Relaxed structures from a DFT study of interstitial H near the interface of nitrided SiO2 on Si(110)

They can include metastable forms and reference structures, such as a clean host or a free molecule. Learned potentials proposed many of the starting structures, and made any amorphous part.

A periodic cell (H9N16O136Si310, net moment 1 μB), relaxed in HSE06:
471
Lattice="10.8886 11.5491 0 -10.8886 11.5491 0 -0.726 -0.4287 31.4864" pbc="T T T"
Si 1.335 7.775 0.527
Si 1.341 19.327 0.546
Si 2.553 5.652 0.687
Si 2.549 17.199 0.694
Si -2.915 5.514 0.947
Si -4.199 7.494 0.941
Si 6.693 7.495 0.938
Si -8.064 9.536 0.894
Si 2.824 9.53 0.885
Si -4.338 11.327 0.936
Si 6.551 11.33 0.933
Si -3.139 13.315 0.87
Si 7.75 13.319 0.872
Si -2.912 17.064 0.947
Si -2.911 9.45 1.047
Si 7.979 9.451 1.049
Si 1.269 11.347 0.986
Si -9.62 11.354 0.994
Si 1.098 3.869 1.091
Si -8.519 13.446 1.073
Si 2.366 13.442 1.07
Si 1.094 15.413 1.092
Si -4.371 15.248 1.169
Si 6.514 15.249 1.173
Si -0.096 7.616 2.562
Si -0.091 19.167 2.608
Si -1.553 1.785 2.691
Si 3.85 5.71 2.73
Si -1.553 13.321 2.689
Si 3.842 17.263 2.741
Si -1.524 5.718 2.82
Si -1.519 17.265 2.82
Si -0.27 3.756 2.93
Si -5.575 7.541 2.859
Si 5.316 7.541 2.853
Si -6.915 9.474 2.907
Si -1.509 9.493 2.909
Si 3.978 9.477 2.895
Si -5.657 11.425 2.88
Si -0.141 11.415 2.876
Si 5.232 11.432 2.874
Si -7.082 13.322 2.946
Si 3.804 13.324 2.944
Si -0.273 15.297 2.933
Si -1.507 21.047 2.911
Si -0.144 22.973 2.883
Si -5.769 15.285 2.984
Si 5.114 15.291 2.99
Si 1.157 7.588 4.587
Si 2.505 5.669 4.671
Si 2.525 9.492 4.741
Si 6.656 11.451 4.742
Si -2.889 13.347 4.663
Si 7.997 13.368 4.664
Si -2.895 17.23 4.745
Si 2.497 17.221 4.686
Si 1.147 19.139 4.654
Si 1.163 3.727 4.785
Si -2.9 5.685 4.753
Si -4.264 7.579 4.795
Si 6.633 7.579 4.785
Si -8.369 9.491 4.755
Si -2.901 9.497 4.807
Si 7.99 9.502 4.801
Si -9.725 11.424 4.824
Si -4.25 11.436 4.761
Si 1.167 11.421 4.816
Si -4.243 15.281 4.762
Si 1.158 15.275 4.79
Si 6.623 15.296 4.782
Si -8.385 13.343 4.866
Si 2.502 13.344 4.865
Si -0.204 7.586 6.512
Si -1.563 1.814 6.632
Si 3.921 5.634 6.581
Si 3.925 9.529 6.638
Si -1.562 13.359 6.631
Si 3.876 17.207 6.622
Si -0.203 19.136 6.619
Si -0.198 3.735 6.69
Si -1.55 5.659 6.682
Si -5.652 7.581 6.686
Si 5.248 7.581 6.674
Si -7.005 9.507 6.677
Si -1.559 9.503 6.729
Si -5.63 11.427 6.687
Si -0.212 11.427 6.708
Si 5.288 11.447 6.662
Si 10.675 11.429 6.715
Si -6.979 13.36 6.736
Si 3.908 13.359 6.735
Si -5.595 15.272 6.672
Si -0.2 15.283 6.696
Si 5.261 15.293 6.698
Si -1.554 17.208 6.678
Si -1.564 21.054 6.724
Si 1.425 7.584 8.169
Si 2.587 5.607 8.507
Si 2.58 9.56 8.547
Si 1.161 3.735 8.598
Si -2.919 5.671 8.61
Si -4.298 7.579 8.612
Si 6.602 7.579 8.599
Si -8.373 9.512 8.593
Si -2.932 9.495 8.64
Si 7.959 9.504 8.636
Si -9.727 11.439 8.621
Si -4.285 11.427 8.624
Si 1.155 11.432 8.616
Si 6.606 11.432 8.618
Si -8.361 13.361 8.643
Si -2.924 13.353 8.569
Si 2.527 13.352 8.643
Si 7.964 13.361 8.569
Si -4.275 15.286 8.607
Si 1.166 15.278 8.602
Si 6.611 15.292 8.613
Si -2.916 17.211 8.604
Si 2.518 17.208 8.555
Si 1.158 19.134 8.557
H 0.433 7.584 9.494
Si -1.562 1.811 10.497
Si -0.197 3.736 10.516
Si 3.871 5.667 10.482
Si -5.667 7.585 10.521
Si 5.234 7.584 10.508
Si -7.021 9.51 10.52
Si 3.871 9.501 10.515
Si -11.093 11.435 10.535
Si -0.202 11.429 10.541
Si 5.235 11.426 10.549
Si -1.562 13.352 10.497
Si -5.655 15.289 10.511
Si -0.2 15.278 10.511
Si 5.231 15.284 10.517
Si -1.558 17.21 10.53
Si 3.866 17.208 10.487
Si -0.198 19.137 10.503
Si -1.629 5.611 10.582
Si -1.637 9.562 10.606
Si -5.656 11.43 10.556
Si -7.008 13.36 10.566
Si 3.88 13.352 10.565
Si -1.563 21.059 10.553
Si -0.444 7.589 10.857
Si 1.153 3.725 12.434
Si 2.505 5.66 12.404
Si -4.308 7.594 12.438
Si 6.595 7.594 12.424
Si -8.372 9.516 12.446
Si 2.515 9.519 12.443
Si -2.943 13.349 12.41
Si 7.946 13.348 12.409
Si -4.288 15.28 12.415
Si 1.155 15.273 12.428
Si 6.569 15.257 12.439
Si -2.938 17.218 12.448
Si 2.507 17.212 12.409
Si 1.149 19.14 12.441
Si -2.985 5.645 12.492
Si 1.156 7.59 12.538
Si -2.977 9.535 12.524
Si 7.961 9.51 12.479
Si -9.735 11.435 12.456
Si 1.152 11.435 12.462
Si 6.595 11.429 12.482
Si -4.326 11.454 12.509
Si -8.367 13.348 12.492
Si 2.522 13.345 12.492
Si -1.613 1.779 14.341
Si -0.282 3.719 14.291
Si 3.909 5.664 14.291
Si 5.249 7.609 14.343
Si 3.903 9.541 14.35
Si -1.612 13.33 14.341
Si -5.673 15.265 14.307
Si -0.279 15.267 14.285
Si 5.195 15.25 14.326
Si 3.903 17.209 14.299
Si -1.594 5.662 14.397
Si -5.65 7.609 14.356
Si -0.228 7.593 14.435
Si -6.991 9.545 14.356
Si -1.577 9.523 14.427
Si -11.112 11.434 14.361
Si -0.227 11.434 14.367
Si -7.027 13.34 14.444
Si 3.862 13.318 14.443
Si -1.586 17.215 14.38
Si -0.218 19.142 14.373
Si -1.569 21.068 14.41
Si -5.625 11.445 14.481
Si 5.284 11.429 14.461
Si 1.098 3.74 16.147
Si 2.483 5.627 16.137
Si 1.103 15.281 16.141
Si 2.479 17.175 16.14
Si -4.216 7.635 16.226
Si 1.267 7.614 16.244
Si 6.675 7.635 16.22
Si -8.361 9.575 16.248
Si 2.532 9.575 16.248
Si -4.314 15.249 16.194
Si 6.571 15.243 16.201
Si 1.261 19.162 16.205
Si -2.99 5.644 16.304
Si -9.825 11.422 16.323
Si 1.061 11.416 16.328
Si -2.956 13.344 16.279
Si 7.933 13.342 16.278
Si -8.49 13.368 16.308
Si 2.399 13.356 16.306
Si -2.984 17.196 16.288
Si -2.832 9.525 16.427
Si 8.064 9.521 16.412
Si -4.292 11.39 16.474
Si 6.601 11.384 16.467
Si 3.915 5.641 17.95
Si -5.688 7.569 17.996
Si 5.203 7.569 17.992
Si 3.911 17.189 17.952
Si -0.184 3.784 18.072
Si -1.468 5.717 18.079
Si -5.678 15.264 18.077
Si -0.18 15.329 18.066
Si 5.207 15.262 18.081
Si -1.465 17.263 18.065
Si -0.006 19.061 18.137
Si -1.584 1.88 18.174
Si -0.004 7.512 18.16
Si -7.113 9.389 18.229
Si 3.778 9.389 18.231
Si -7.164 13.336 18.234
Si 3.726 13.332 18.232
Si -1.583 13.429 18.174
Si -0.276 -0.055 18.303
Si -5.827 11.456 18.341
Si -0.279 11.491 18.308
Si 5.065 11.453 18.338
Si -1.42 9.388 18.38
Si -1.416 20.938 18.37
O 0.909 3.977 19.303
O 0.91 15.524 19.299
O -4.58 15.562 19.301
O 6.304 15.563 19.306
H -2.451 1.943 19.382
O 3.19 5.831 19.416
O -8.151 8.909 19.432
O 2.739 8.907 19.433
H -2.45 13.497 19.383
O 3.188 17.378 19.418
O -4.977 7.472 19.47
O 5.915 7.474 19.466
O -10.197 11.81 19.594
O 0.691 11.807 19.596
O -1.834 5.943 19.696
O -2.278 9.043 19.748
O -1.832 17.489 19.681
N 0.642 18.647 19.749
O -2.275 20.593 19.738
N 0.641 7.097 19.769
O -5.289 11.954 19.87
O 5.602 11.956 19.866
N -7.751 12.97 19.891
N 3.139 12.966 19.889
Si 1.846 8.076 20.527
Si 1.842 19.625 20.52
Si -9.251 12.608 20.624
Si 1.639 12.607 20.623
Si -0.622 6.349 20.734
Si -0.62 17.897 20.718
Si -6.297 12.844 20.832
Si 4.593 12.842 20.83
Si 1.026 3.924 20.924
Si 1.025 15.472 20.92
Si -4.911 15.592 20.894
Si 5.974 15.591 20.899
Si 3.431 5.689 21.013
Si -4.995 7.142 21.044
Si 5.899 7.142 21.04
Si 3.428 17.237 21.015
O -5.958 14.4 21.104
O 4.928 14.398 21.108
O 0.884 2.352 21.278
N -5.719 5.553 21.315
Si -2.366 8.472 21.269
O 0.883 13.9 21.275
N -5.715 17.102 21.309
Si -2.362 20.019 21.259
O 2.488 4.439 21.434
O 1.101 9.242 21.379
O 2.486 15.985 21.434
O 1.096 20.79 21.374
O -3.484 7.332 21.505
O -3.478 18.878 21.497
N -0.244 4.894 21.597
N -0.244 16.445 21.589
O -3.582 3.564 21.7
N 2.821 7.171 21.678
O -1.075 7.583 21.693
O -3.579 15.116 21.697
N 2.814 18.719 21.676
O -1.07 19.131 21.678
O -5.76 8.302 21.88
O 5.136 8.302 21.88
O -8.909 11.664 21.875
O 1.984 11.666 21.876
O -2.614 9.778 22.162
O 8.279 9.774 22.155
O -6.236 12.22 22.313
O 4.654 12.214 22.309
O -2.659 12.471 22.321
O 8.229 12.465 22.319
Si -9.193 10.223 22.501
Si 1.702 10.226 22.503
Si -3.1 2.432 22.783
Si -7.098 8.131 22.768
Si 3.799 8.133 22.769
Si -3.099 13.987 22.783
O -7.824 9.546 23.033
O 3.073 9.549 23.032
Si -2.855 11.04 23.117
Si 8.034 11.033 23.113
Si -0.899 4.512 23.16
Si -0.897 16.069 23.154
O -1.732 3.11 23.348
O -1.731 14.668 23.347
O -1.923 5.661 23.648
O -1.917 17.221 23.644
O -10.23 10.415 23.688
O 0.666 10.421 23.69
O -4.359 11.06 23.724
O 6.528 11.051 23.718
Si -5.386 12.318 23.687
Si 5.503 12.311 23.684
O -4.42 13.664 23.727
O 6.469 13.657 23.728
O 0.454 4.47 24.059
O 0.457 16.029 24.055
O -6.673 7.579 24.233
O 4.222 7.581 24.235
O -1.834 10.867 24.347
O 9.05 10.859 24.347
O -4.157 6.843 24.523
O -4.151 18.394 24.523
Si -0.346 10.613 24.9
O -6.474 12.226 24.893
O 4.417 12.221 24.89
Si -0.35 22.158 24.901
Si -2.748 6.156 24.955
Si -2.744 17.705 24.953
Si -5.578 6.991 25.278
Si 5.316 6.991 25.278
Si 0.908 5.17 25.434
O 0.774 6.803 25.406
Si 0.908 16.718 25.436
O 0.775 18.351 25.417
O -6.106 5.542 25.695
O 4.787 5.541 25.694
O -1.858 7.287 25.681
O -1.856 18.83 25.692
O 0.041 0.383 25.751
O 2.376 4.621 25.841
H -3.03 5.026 25.848
O -0.223 9.289 25.828
O 0.045 11.935 25.752
O 2.374 16.166 25.844
H -3.027 16.567 25.836
O -0.225 20.836 25.833
Si -0.382 7.712 26.148
Si -0.382 19.259 26.158
O -5.899 10.138 26.319
O 4.998 10.14 26.323
Si -6.748 11.487 26.308
Si 4.145 11.487 26.308
O -0.247 4.731 26.482
O -0.249 16.274 26.479
Si 3.811 4.694 26.623
Si 3.808 16.243 26.626
O -5.358 7.749 26.704
O 5.536 7.749 26.704
O -8.267 11.05 26.719
O 2.626 11.048 26.715
O -6.238 14.869 26.845
O 4.652 14.872 26.849
Si -0.434 0.78 27.243
Si -0.432 12.328 27.245
Si -5.271 9.178 27.441
Si 5.624 9.178 27.443
O -1.915 11.682 27.394
O 8.973 11.682 27.396
O -0.453 2.359 27.499
O -6.18 12.392 27.506
O 4.709 12.396 27.504
O -0.45 13.906 27.506
O -0.28 7.462 27.743
O -3.748 9.661 27.678
O 7.148 9.659 27.683
O -0.279 19.011 27.754
Si -0.197 3.908 27.852
Si -0.197 15.456 27.853
O 3.546 5.332 28.09
Si -8.984 10.722 28.15
Si 1.908 10.719 28.146
Si -6.038 13.868 28.104
Si 4.849 13.87 28.106
O 3.543 16.884 28.093
O -10.266 11.682 28.292
O 0.624 11.676 28.292
O -9.396 9.182 28.411
O 1.498 9.178 28.4
Si -2.686 10.652 28.37
Si 8.206 10.652 28.376
O 1.253 4.144 28.5
O 1.251 15.7 28.502
O -1.296 4.52 28.866
O -6.091 9.205 28.865
O 4.802 9.203 28.865
O -1.299 16.069 28.864
Si 0.69 7.876 28.961
O -1.55 9.725 29.039
O -4.679 13.839 28.98
O 6.207 13.84 28.984
Si 0.688 19.427 28.974
O -1.544 21.278 29.046
Si 2.303 5.206 29.129
O -7.238 14.274 29.087
O 3.648 14.278 29.088
Si 2.301 16.758 29.134
O 1.736 6.698 29.256
O -7.923 11.039 29.349
O 2.967 11.037 29.345
O 1.738 18.251 29.266
O -3.445 11.547 29.478
O 7.445 11.548 29.481
O -2.287 2.387 29.824
O -2.286 13.935 29.826
Si -3.634 13.075 29.984
Si 7.255 13.076 29.986
Si -6.892 9.989 30.055
Si 3.999 9.987 30.052
Si -1.761 3.845 30.256
Si -1.761 15.395 30.256
N -0.104 8.025 30.497
H -8.155 12.535 30.525
H 2.728 12.532 30.521
N -0.103 19.575 30.513
Si -1.211 9.339 30.564
Si -7.443 14.663 30.64
Si 3.44 14.662 30.641
Si -1.209 20.891 30.572
N 2.649 4.652 30.715
N 2.645 16.2 30.72
O -2.819 4.801 31.015
O 3.119 9.048 31.045
O 4.987 10.849 30.988
O -5.902 10.851 30.991
O -2.819 16.352 31.012
O -7.77 9.053 31.053
O -0.497 3.548 31.191
H -5.797 7.107 31.219
H 5.099 7.109 31.214
N -8.238 13.285 31.203
N 2.643 13.283 31.198
O -0.498 15.101 31.191
O -2.596 8.936 31.264
O -0.552 10.654 31.255
O -5.999 14.917 31.293
O 4.883 14.912 31.3
O -2.596 20.488 31.266
O -0.551 22.207 31.263

A periodic cell (H9N16O136Si310, charge -1), relaxed in HSE06:
471
Lattice="10.8886 11.5491 0 -10.8886 11.5491 0 -0.726 -0.4287 31.4864" pbc="T T T"
Si 1.33 7.776 0.553
Si 1.333 19.327 0.553
Si 2.543 5.65 0.698
Si 2.541 17.2 0.701
Si -4.204 7.494 0.945
Si 6.687 7.495 0.944
Si -8.071 9.536 0.899
Si 2.817 9.533 0.899
Si -4.347 11.327 0.943
Si 6.541 11.327 0.943
Si -3.148 13.316 0.877
Si 7.739 13.316 0.879
Si -2.919 5.514 0.954
Si -9.628 11.354 1
Si 1.261 11.351 1
Si -2.918 17.064 0.952
Si 1.086 3.865 1.099
Si -2.917 9.451 1.056
Si 7.973 9.451 1.056
Si -8.527 13.445 1.079
Si 2.361 13.443 1.08
Si 1.086 15.413 1.099
Si -4.381 15.25 1.176
Si 6.507 15.25 1.177
Si -0.101 7.616 2.616
Si -0.101 19.167 2.615
Si -1.568 1.78 2.704
Si 3.836 5.714 2.739
Si -1.567 13.326 2.703
Si 3.837 17.262 2.745
Si -1.531 5.716 2.831
Si -1.53 17.265 2.828
Si -0.281 3.752 2.939
Si -5.58 7.54 2.862
Si 5.309 7.54 2.86
Si -6.92 9.474 2.91
Si -1.519 9.496 2.92
Si 3.968 9.472 2.91
Si -5.666 11.429 2.885
Si -0.152 11.419 2.89
Si 5.222 11.427 2.885
Si 10.737 11.423 2.89
Si -0.282 15.3 2.939
Si -1.517 21.048 2.919
Si -7.09 13.325 2.951
Si 3.799 13.323 2.952
Si -5.779 15.291 2.992
Si 5.109 15.29 2.995
Si 2.497 5.672 4.683
Si 1.14 7.585 4.66
Si -2.907 13.357 4.678
Si 7.981 13.358 4.681
Si 2.493 17.221 4.69
Si 1.143 19.139 4.658
Si 1.151 3.73 4.796
Si -2.903 5.683 4.763
Si -4.268 7.578 4.798
Si 6.619 7.581 4.797
Si -8.374 9.493 4.759
Si -2.908 9.499 4.813
Si 2.515 9.486 4.759
Si 7.981 9.5 4.81
Si -9.728 11.426 4.828
Si -4.257 11.438 4.765
Si 1.16 11.418 4.828
Si 6.631 11.439 4.765
Si -4.27 15.293 4.786
Si 1.153 15.275 4.794
Si 6.619 15.296 4.787
Si -2.907 17.233 4.756
Si -8.393 13.349 4.872
Si 2.495 13.342 4.872
Si -1.565 1.815 6.639
Si 3.865 5.657 6.621
Si -0.199 7.588 6.633
Si -1.559 13.356 6.633
Si 3.875 17.207 6.624
Si -0.205 19.136 6.623
Si -0.196 3.734 6.71
Si -1.553 5.66 6.692
Si -5.654 7.582 6.689
Si 5.233 7.576 6.685
Si -7.007 9.508 6.679
Si -1.568 9.5 6.733
Si 3.881 9.503 6.679
Si -5.638 11.433 6.687
Si -0.214 11.422 6.72
Si 5.251 11.424 6.687
Si 10.675 11.431 6.72
Si -6.987 13.364 6.741
Si 3.902 13.358 6.741
Si -5.632 15.297 6.698
Si -0.203 15.284 6.701
Si 5.257 15.291 6.702
Si -1.558 17.209 6.684
Si -1.563 21.057 6.727
Si 1.172 3.736 8.617
Si -2.916 5.664 8.62
Si 2.526 5.66 8.569
Si -4.288 7.579 8.608
Si 1.164 7.579 8.571
Si 6.604 7.586 8.601
Si -8.373 9.512 8.595
Si -2.937 9.509 8.642
Si 2.515 9.507 8.595
Si 7.962 9.505 8.636
Si -9.726 11.438 8.626
Si -4.29 11.432 8.621
Si 1.162 11.434 8.627
Si 6.598 11.426 8.621
Si 7.955 13.35 8.571
Si -8.362 13.36 8.648
Si -2.921 13.353 8.566
Si 2.527 13.355 8.649
Si -4.271 15.281 8.605
Si 1.167 15.28 8.605
Si 6.612 15.289 8.612
Si -2.921 17.213 8.608
Si 2.519 17.209 8.557
Si 1.159 19.134 8.559
Si 3.936 5.659 10.448
Si -1.562 1.812 10.486
Si -0.191 3.733 10.522
Si -1.547 5.661 10.541
Si -5.656 7.586 10.516
Si -0.183 7.579 10.519
Si 5.256 7.592 10.516
Si -7.013 9.509 10.518
Si -1.562 9.498 10.547
Si 3.871 9.501 10.522
Si -11.096 11.435 10.535
Si -0.207 11.428 10.536
Si -1.558 13.354 10.495
Si -5.625 15.279 10.515
Si -0.2 15.281 10.511
Si 5.239 15.286 10.516
Si -1.558 17.211 10.533
Si 3.875 17.21 10.485
Si -0.198 19.136 10.504
Si -5.653 11.434 10.555
Si 5.235 11.422 10.556
Si -7.004 13.363 10.571
Si 3.888 13.355 10.567
Si -1.561 21.058 10.555
H 1.308 5.671 10.743
Si 2.31 5.666 12.118
Si 1.135 3.666 12.446
Si -2.935 5.669 12.448
Si -4.286 7.596 12.427
Si 6.599 7.598 12.439
Si -8.367 9.509 12.443
Si -2.932 13.349 12.41
Si 7.954 13.344 12.402
Si -4.281 15.274 12.429
Si 1.161 15.278 12.425
Si 6.61 15.276 12.417
Si -2.938 17.218 12.449
Si 2.514 17.213 12.405
Si 1.155 19.136 12.439
Si 1.129 7.653 12.469
Si -2.923 9.514 12.475
Si 2.528 9.536 12.459
Si 7.966 9.509 12.485
Si -9.728 11.425 12.452
Si -4.286 11.432 12.485
Si 1.161 11.444 12.452
Si 6.602 11.43 12.486
Si -8.357 13.327 12.504
Si 2.525 13.354 12.49
Si 3.827 5.668 14.142
Si -1.613 1.776 14.341
Si -0.278 3.706 14.302
Si -5.633 7.612 14.344
Si 5.226 7.568 14.338
Si -6.976 9.546 14.347
Si -1.6 13.328 14.338
Si -5.696 15.306 14.297
Si -0.273 15.27 14.283
Si 5.224 15.262 14.305
Si 3.92 17.212 14.29
Si -1.573 5.667 14.376
Si -0.219 7.609 14.395
Si -1.573 9.526 14.414
Si 3.925 9.533 14.352
Si -11.104 11.436 14.359
Si -0.216 11.433 14.358
Si -6.993 13.341 14.434
Si 3.884 13.327 14.43
Si -1.583 17.216 14.379
Si -0.214 19.141 14.371
Si -1.56 21.072 14.411
Si -5.596 11.438 14.461
Si 5.293 11.427 14.463
Si 1.124 3.749 16.139
Si 2.518 5.629 16.079
Si 1.115 15.284 16.134
Si 2.492 17.177 16.13
Si -4.204 7.637 16.219
Si 1.281 7.604 16.204
Si 6.67 7.635 16.203
Si -8.351 9.577 16.238
Si 2.541 9.57 16.236
Si 6.585 15.248 16.191
Si -4.319 15.251 16.174
Si 1.272 19.164 16.197
Si -2.974 5.648 16.283
Si -9.811 11.426 16.316
Si 1.078 11.417 16.316
Si 7.937 13.339 16.277
Si -8.471 13.369 16.292
Si -2.952 13.351 16.27
Si 2.416 13.361 16.294
Si -2.987 17.197 16.285
Si -2.824 9.53 16.414
Si 8.066 9.517 16.408
Si -4.281 11.392 16.467
Si 6.608 11.385 16.468
Si 3.913 5.644 17.922
Si 3.921 17.192 17.943
Si -5.68 7.572 17.986
Si 5.206 7.568 17.98
Si -0.164 3.784 18.055
Si -1.455 5.714 18.06
Si 0.009 7.51 18.13
Si -5.674 15.27 18.061
Si -0.172 15.332 18.056
Si 5.217 15.264 18.07
Si -1.46 17.264 18.055
Si 0.001 19.063 18.128
Si -1.569 1.885 18.163
Si -7.105 9.393 18.22
Si 3.782 9.388 18.219
Si -7.156 13.339 18.225
Si 3.736 13.332 18.225
Si -1.573 13.43 18.161
Si -0.264 -0.053 18.294
Si -5.818 11.46 18.332
Si -0.266 11.494 18.293
Si 5.071 11.45 18.334
Si -1.405 9.387 18.36
Si -1.408 20.941 18.358
O 0.914 3.977 19.301
O 0.915 15.529 19.295
O -4.579 15.562 19.293
O 6.311 15.562 19.3
H -2.427 1.951 19.378
O 3.196 5.827 19.4
O -8.141 8.913 19.428
O 2.745 8.915 19.429
H -2.431 13.497 19.376
O 3.197 17.379 19.411
O -4.977 7.478 19.466
O 5.915 7.478 19.459
O -10.195 11.812 19.595
O 0.694 11.809 19.592
O -1.823 5.939 19.679
O -2.264 9.044 19.733
O -1.823 17.488 19.675
N 0.649 18.651 19.744
O -2.264 20.597 19.732
N 0.648 7.101 19.75
O -5.283 11.953 19.867
O 5.605 11.952 19.867
N -7.746 12.971 19.886
N 3.144 12.969 19.885
Si 1.85 8.079 20.513
Si 1.85 19.628 20.512
Si -9.245 12.611 20.619
Si 1.643 12.608 20.617
Si -0.613 6.35 20.715
Si -0.612 17.9 20.71
Si -6.292 12.844 20.823
Si 4.596 12.842 20.825
Si 1.032 3.926 20.919
Si 1.031 15.474 20.914
Si -4.909 15.592 20.884
Si 5.979 15.591 20.891
Si 3.436 5.69 20.995
Si -4.987 7.142 21.037
Si 5.903 7.142 21.029
Si 3.435 17.239 21.007
O -5.951 14.398 21.105
O 4.935 14.397 21.105
Si -2.356 20.02 21.248
O 0.892 2.354 21.279
N -5.712 5.553 21.309
Si -2.356 8.471 21.25
O 0.89 13.903 21.272
N -5.711 17.103 21.302
O 2.494 4.443 21.429
O 1.103 9.239 21.375
O 2.492 15.99 21.43
O 1.104 20.79 21.371
O -3.475 7.333 21.493
O -3.473 18.88 21.488
N -0.237 4.899 21.591
N -0.236 16.448 21.587
O -3.578 3.567 21.697
N 2.826 7.172 21.664
O -1.068 7.581 21.679
O -3.576 15.118 21.69
N 2.822 18.722 21.669
O -1.066 19.131 21.674
O -5.748 8.299 21.884
O 5.145 8.299 21.88
O -8.906 11.667 21.875
O 1.981 11.667 21.874
O -2.607 9.777 22.147
O 8.281 9.774 22.149
O -6.233 12.219 22.307
O 4.654 12.219 22.309
O -2.654 12.471 22.312
O 8.233 12.468 22.316
Si -9.186 10.224 22.496
Si 1.706 10.223 22.496
Si -3.096 2.435 22.778
Si -7.092 8.131 22.763
Si 3.802 8.13 22.758
Si -3.096 13.988 22.773
O -7.815 9.548 23.028
O 3.079 9.548 23.022
Si -0.897 4.52 23.15
Si -2.849 11.037 23.102
Si 8.037 11.034 23.105
Si -0.895 16.071 23.147
O -1.729 3.116 23.343
O -1.728 14.668 23.339
O -1.922 5.668 23.643
O -1.918 17.22 23.641
O -10.219 10.412 23.689
O 0.678 10.412 23.694
O -4.353 11.057 23.713
O 6.532 11.054 23.714
Si -5.381 12.314 23.679
Si 5.506 12.312 23.681
O -4.415 13.661 23.721
O 6.473 13.658 23.726
O 0.452 4.478 24.059
O 0.454 16.029 24.056
O -6.674 7.58 24.233
O 4.218 7.58 24.229
O -1.828 10.863 24.333
O 9.055 10.859 24.338
O -4.159 6.839 24.525
O -4.157 18.389 24.524
Si -0.344 10.608 24.895
O -6.466 12.22 24.889
O 4.42 12.219 24.89
Si -2.747 17.701 24.95
Si -0.347 22.156 24.895
Si -2.749 6.152 24.951
Si -5.581 6.991 25.277
Si 5.309 6.992 25.275
Si 0.902 5.169 25.439
O 0.769 6.802 25.421
Si 0.902 16.717 25.438
O 0.771 18.35 25.422
O 0.039 0.381 25.749
O -6.113 5.544 25.7
O 4.777 5.545 25.699
O -1.863 7.28 25.689
O -1.861 18.828 25.691
O 2.369 4.618 25.846
H -3.03 5.016 25.837
O -0.231 9.286 25.829
O 0.041 11.93 25.751
O 2.369 16.165 25.847
H -3.027 16.563 25.832
O -0.229 20.834 25.829
Si -0.39 7.711 26.158
Si -0.388 19.259 26.159
O -5.889 10.143 26.326
O 5.001 10.144 26.328
Si -6.746 11.487 26.306
Si 4.142 11.486 26.308
O -0.254 4.724 26.483
O -0.254 16.271 26.482
Si 3.803 4.697 26.629
Si 3.802 16.245 26.631
O -5.36 7.75 26.703
O 5.529 7.751 26.701
O -8.264 11.042 26.715
O 2.624 11.039 26.717
O -6.242 14.875 26.852
O 4.647 14.875 26.855
Si -0.437 0.774 27.241
Si -0.436 12.323 27.243
Si -5.27 9.177 27.447
Si 5.619 9.176 27.447
O -1.918 11.675 27.395
O 8.97 11.675 27.395
O -0.459 2.353 27.501
O -6.189 12.399 27.503
O 4.696 12.4 27.505
O -0.456 13.901 27.503
O -3.745 9.653 27.688
O 7.144 9.651 27.691
O -0.293 7.467 27.755
O -0.289 19.015 27.755
Si -0.204 3.902 27.855
Si -0.203 15.451 27.855
O 3.535 5.335 28.096
Si -8.983 10.717 28.147
Si 1.905 10.715 28.149
Si -6.046 13.872 28.109
Si 4.841 13.871 28.111
O 3.535 16.885 28.097
O -10.266 11.677 28.288
O 0.623 11.676 28.29
O -9.399 9.178 28.409
O 1.488 9.176 28.41
Si 8.202 10.65 28.379
Si -2.687 10.65 28.378
O 1.246 4.142 28.502
O 1.246 15.694 28.503
O -1.304 4.514 28.868
O -6.094 9.201 28.869
O 4.794 9.2 28.869
O -1.304 16.063 28.867
Si 0.677 7.876 28.976
O -4.688 13.838 28.985
O 6.2 13.836 28.988
Si 0.68 19.427 28.976
Si 2.292 5.204 29.136
O -1.549 9.729 29.05
O -7.247 14.277 29.091
O 3.641 14.279 29.093
Si 2.292 16.755 29.138
O -1.547 21.278 29.05
O 1.722 6.695 29.261
O -7.924 11.036 29.345
O 2.964 11.034 29.347
O 1.725 18.247 29.264
O -3.451 11.548 29.479
O 7.44 11.548 29.48
O -2.296 2.385 29.828
O -2.295 13.933 29.828
Si -3.642 13.074 29.991
Si 7.247 13.074 29.993
Si -6.896 9.987 30.058
Si 3.992 9.984 30.059
Si -1.767 3.843 30.262
Si -1.767 15.391 30.26
N -0.112 8.025 30.515
H -8.169 12.533 30.526
H 2.721 12.533 30.527
N -0.109 19.575 30.516
Si -1.216 9.342 30.577
Si -7.454 14.662 30.645
Si 3.433 14.663 30.647
Si -1.215 20.892 30.577
N 2.636 4.65 30.721
N 2.635 16.2 30.723
O -2.824 4.801 31.019
O -5.906 10.847 30.993
O 4.982 10.845 30.993
O -2.824 16.35 31.016
O 3.108 9.05 31.053
O -7.78 9.053 31.053
O -0.502 3.546 31.192
H -5.798 7.108 31.221
H 5.097 7.111 31.217
N -8.252 13.284 31.203
N 2.636 13.284 31.204
O -0.502 15.095 31.193
O -2.605 8.941 31.269
O -0.556 10.658 31.264
O -6.01 14.915 31.3
O 4.877 14.917 31.302
O -2.604 20.491 31.268
O -0.556 22.208 31.265
